Calculated properties

| Formula | System | Method | Remark | Result |
|---|---|---|---|---|
| amorphous SiO2 with 4.1 OH per nm² | gain peak (mostly the O-H stretch of weakly hydrogen-bonded OH bonded to Si; the lower in wavenumber of 2 such) in the infrared difference spectrum (after less before, reacting groups only, field normal to the surface, 20 cm-1 line width) of the step O-H* + HfCl4 → O-HfCl3* + HCl, 1.5 nm² cell | r²SCAN+rVV10 | such values missed their lab check in r2SCAN+rVV10; one small patch, and a learned potential made the glass; the product may have lower forms | harmonic frequency ω 3721 cm-1 |
| splitting of chemisorbed HCN into adsorbed CN and a hydrogen adatom on Al-terminated Al₃Ta(110) | - | rev-vdW-DF2 | - | C-H separation at the saddle point for the dissociating bond 1.58 Å; imaginary frequency of the transition state (magnitude, rigid slab) 745 cm-1; Bader charge on the adsorbate in the transition state (net) -2.25 e; E_ZPE(TS) − E_ZPE(IS) -0.14 eV |